Computed values

ωB97X-D3(BJ) gives the ligand redistribution TiBr4(g) + Si2H6(g) → TiHBr3(g) + SiH3SiH2Br(g) a R_Ti–Br (reacting bond in reactant 1) of 2.30 angstrom, a Ti–Br Mayer bond order in the first reactant (reacting bond) of 1.24, an atomic charge of Ti in the first reactant from Hirshfeld population analysis of 0.30 e, a Si–H interatomic distance for the bond undergoing reaction in the second reactant of 1.49 angstrom, a Mayer's bond order for the reacting silicon-hydrogen bond in the second-listed reactant of 0.95 and a q(Si) (Hirshfeld, reacting atom of reactant 2) of 0.2 e.
ωB97X-D3(BJ) predicts that the complex of Ti(C2H5)Br3 with Al(C2H5)2Br formed when TiBr4 and Al(C2H5)3 exchange ligands in the gas phase (S = 0) has a r(Ti–Br) of the scissile bond of 2.60 angstrom, a Mayer bond order of the Ti–Br bond broken in the reaction of 0.63, a r(Al–C) of the scissile bond of 4.20 angstrom, a Mayer bond order of the Al–C bond broken in the reaction of 0.00, a titanium–carbon distance for the bond that the reaction forms of 2.00 angstrom and a Mayer bond index of the Ti-C bond that the reaction creates of 1.22.
ωB97X-D3(BJ) gives the transition state of the gas-phase silylation TiBr4 + Si2Cl6 → Ti(SiCl3)Br3 + SiBrCl3 (singlet path) a length of the breaking Ti–Br bond of 2.61 angstrom, a Mayer bond order of the scissile titanium–bromine bond of 0.61, a d(Si–Si) of the breaking bond of 2.74 angstrom, a Si-Si Mayer bond order (breaking bond) of 0.45, an interatomic distance R(Ti-Si) of the incipient bond of 2.80 angstrom and a Mayer bond order of the developing titanium–silicon bond of 0.41.
ωB97X-D3(BJ) predicts that the transition state for the gas-phase silylation reaction TiBr4 + SiH2Cl2 → Ti(SiHCl2)Br3 + HBr (along the singlet reaction coordinate) has a length of the breaking Ti–Br bond of 2.66 angstrom, a Mayer bond order of the scissile titanium–bromine bond of 0.60, a length of the breaking H–Si bond of 2.07 angstrom, a Mayer bond order of the scissile hydrogen–silicon bond of 0.10, an interatomic distance R(Ti-Si) of the incipient bond of 2.63 angstrom and a Mayer bond order of the developing titanium–silicon bond of 0.77.
ωB97X-D3(BJ) predicts that the complex of Ti(C2H5)Br3 with Zn(C2H5)Br formed when TiBr4 and Zn(C2H5)2 exchange ligands in the gas phase (S = 0) has a r(Ti–Br) of the scissile bond of 2.64 angstrom, a Mayer bond order of the Ti–Br bond broken in the reaction of 0.61, a r(Zn–C) of the scissile bond of 4.95 angstrom, a Mayer bond order of the Zn–C bond broken in the reaction of 0.00, a titanium–carbon distance for the bond that the reaction forms of 2.03 angstrom and a Mayer bond index of the Ti-C bond that the reaction creates of 1.14.
ωB97X-D3(BJ) gives the gas-phase silylation reaction TiBr4 + SiH2Cl2 → Ti(SiHCl2)Br3 + HBr a R_Ti–Br (reacting bond in reactant 1) of 2.30 angstrom, a Ti–Br Mayer bond order in the first reactant (reacting bond) of 1.24, an atomic charge of Ti in the first reactant from Hirshfeld population analysis of 0.30 e, a H–Si interatomic distance for the bond undergoing reaction in the second reactant of 1.47 angstrom and a Mayer's bond order for the reacting hydrogen-silicon bond in the second-listed reactant of 0.94.
ωB97X-D3(BJ) predicts that gaseous TiBr (name: titanium monobromide) has a distance between Ti and Br of 2.412 angstrom.
ωB97X-D3(BJ) gives the protonolysis reaction TiBr4 + CH3CH(CH3)OH → Ti(CH3CH(CH3)O)Br3 + HBr in the gas phase a R_Ti–Br (reacting bond in reactant 1) of 2.30 angstrom, a Ti–Br Mayer bond order in the first reactant (reacting bond) of 1.24, an atomic charge of Ti in the first reactant from Hirshfeld population analysis of 0.30 e, a H–O interatomic distance for the bond undergoing reaction in the second reactant of 0.96 angstrom and a Mayer's bond order for the reacting hydrogen-oxygen bond in the second-listed reactant of 0.98.
ωB97X-D3(BJ) predicts that the transition state of the gas-phase protolysis TiBr4 + CH3CH(CH3)OH → Ti(CH3CH(CH3)O)Br3 + HBr (singlet path) has a length of the breaking Ti–Br bond of 2.90 angstrom, a Mayer bond order of the scissile titanium–bromine bond of 0.44, a length of the breaking H–O bond of 1.32 angstrom, a Mayer bond order of the scissile hydrogen–oxygen bond of 0.27, an interatomic distance R(Ti-O) of the incipient bond of 1.85 angstrom and a Mayer bond order of the developing titanium–oxygen bond of 0.81.
ωB97X-D3(BJ) predicts that an intermediate in the gas-phase ligand-exchange reaction TiBr4 + AlH(CH3)2 → TiHBr3 + Al(CH3)2Br (in the singlet state, with the new bonds and those yet to be cleaved) has a r(Ti–Br) of the scissile bond of 2.50 angstrom, a Mayer bond order of the Ti–Br bond broken in the reaction of 0.77, a r(Al–H) of the scissile bond of 1.68 angstrom, a Mayer bond order of the Al–H bond broken in the reaction of 0.41, a titanium–hydrogen distance for the bond that the reaction forms of 1.81 angstrom and a Mayer bond index of the Ti-H bond that the reaction creates of 0.51.